DFT results

* IrAl (Pm-3m), K migration by the vacancy mechanism, on Al's site, paired with a vacancy of Al: RPBE on r²SCAN geometries (remark: not checked against measurements; may not be converged with the cell's size) solute-vacancy binding energy (positive if they attract) -0.28 eV
* low-cristobalite SiO2(101) (single-silanol coverage: 4.9 nm⁻²), band of the Hf-O stretch of O bonded to C and Hf (mixed with the bend of OH bonded to Hf and Si; one mode per cell) at the reacting site after the step O-HfCl3* + MeOH → O-HfCl2(OMe)* + HCl (earlier: HfCl4 binds at O-H and loses Cl as HCl), cell covering 1.6 square nanometres: PBEsol (remark: the product may have lower forms) mean length of the stretching bonds 1.940 Å
* In2O3 in the amorphous phase, H on metal at interstitial H (charge -1): r²SCAN (remark: such values missed their lab check, which had only other elements; a learned potential made the glass; some sites aren't minima in HSE06; some sites include a lasting rearrangement of the glass; most sites probably have a lower form) size of the quadrupole coupling C_Q of ²H (mean over the 3 sites where it's bonded to 3 In) 0.030 MHz
* Au (Fm-3m), Au vacancy at the coherent twin boundary on (111), relative to its site in the bulk: PBEsol on rescaled r²SCAN geometries (VASP) (remark: not checked against measurements) site energy (0.0 Å from the fault's middle, in hexagonal stacking) 0.047 eV, site energy (2.4 Å from the fault's middle, in cubic stacking) 0.026 eV
* Br-covered Si(111) at 15.6 Br atoms/nm², starting from the clean (2×2) reconstruction with adatoms and rest atoms, reaction HBr(g) → Br(surface) + 1/2 H2(g), simulation cell with a 1.53 nm² cross-section parallel to the surface: HSE06//r²SCAN+rVV10 (remark: r2SCAN+rVV10 missed its lab check on metals; a rebuilt layer, which a real surface needn't reach) mean reaction energy (from zero up to this coverage) -0.82 eV
* bare Rh(111), reaction RuO4 → RuO3* + O* (dissociative adsorption), 0.99 nm² cell: r²SCAN+rVV10 (remark: r2SCAN+rVV10's magnetism here may be an artefact) Ru-O distance at the transition state (a bond that the reaction breaks) 2.11 Å, lower bound on the transition state's imaginary frequency 158 cm-1
* AlN (wurtzite), Zn content 8.33% and Zr content 8.33% of cation sites, (0001) thin film, in-plane biaxial strain -2%, one Al40Zn4Zr4N48 quasirandom supercell, homogeneous ferroelectric switching along the path through the planar h-BN-like configuration: r²SCAN+rVV10 mean travel of the anions relative to the cations 1.230 Å, effective charge of an anion over its travel -2.92 e
* silicon-rich amorphous SiN:H containing 13 at.% hydrogen (modeled as Si52N56H16), reaction Si-H + H2 → Si-H + H2 of one molecule with one Si-H bond, at one 1.46 Å bond picked as typical, with the attacked Si bonded to 1 H, 2 N and 1 Si, and the leaving H to 1 Si, with the molecule beside it, before it reacts: r²SCAN+rVV10 (remark: the glass is a bond-switching model) distance from the attacked Si to the leaving H 1.46 Å, distance from the attacked Si to the molecule's attacking H 3.24 Å, distance from the molecule's attacking H to the transferred H 0.75 Å, distance from the leaving H to the transferred H 2.98 Å
* β-Si3N4 (P63/m), Ir on Si's site, charge 0, spin 1/2, about Cs symmetry, nucleus: N with 2 Si at 1.71 Å and 1 Ir at 1.86 Å, 1.86 Å from the atom with the most spin: DD-PBE0 on HSE06 geometries isotropic ¹⁴N hyperfine coupling a 12.4 MHz, axial ¹⁴N hyperfine coupling b (A∥ = a + 2b) 5.18 MHz, quadrupole coupling eQVzz/h of ¹⁴N 0.63 MHz, net spin on the atom (in its Voronoi cell) 0.079 electrons
* Al2O3 (amorphous, 7.2 surface OH per nm²), surface O atom (bonded to H and Al, and to Zr of the adsorbate; 0.2 Å above the adsorbate-free surface's top heavy atom) beside reacted Zr(NMe2)4 (turned into C8H25N4Zr (with H from the slab, on O)), adsorption density 0.45 nm⁻²: HSE06 ΔSCF on r²SCAN+rVV10 geometries (remark: its lab check passed, but had no case like this; one small patch, and a learned potential made the glass; the surface is metastable, as it has a lower form; other products may be lower) core-level O 1s binding energy (from the vacuum level of the adsorbate-free surface, calibrated to one measured line) 537.07 eV, core-level O 1s binding-energy shift (relative to the substrate's own line) 1.08 eV
* a-InGaZnO (In:Ga:Zn = 2:3:1), metal with a share of the trapped electrons at an O vacancy (charge 0): HSE06 ΔSCF on r²SCAN geometries (remark: not checked against measurements; a learned potential made the glass; some sites may ionize in a larger cell; some sites include a lasting rearrangement of the glass) core-level In 3d binding-energy shift (relative to its element's mean in the defect-free film, mean over the 5 sites where it's bonded to 5 O) -0.47 eV
* clean (001) face of HfO2 in the monoclinic phase, C atom (bonded to H, 2 C and Ru; one of 4 alike) of intact adsorbed Ru(EtCp)2, adsorption density 0.95 nm⁻²: r²SCAN+rVV10 (remark: the surface is metastable, as it has a lower form; partly dissociated, with a bond stretched by over 18%; a bond of the surface opens) bond length C-H 1.08 Å, shortest bond length C-C 1.42 Å, longest bond length C-C 1.45 Å, bond length C-Ru 2.13 Å, height above the adsorbate-free surface's top heavy atom 4.1 Å